Task: estimate the RPBE//rev-vdW-DF2 result for CF₃C(O)CCO* → CC(CF₃)O* + CO* on Rh(100) (remark: not checked against measurements).
Answer: ΔEr (each adsorbed species calculated separately) -0.97 eV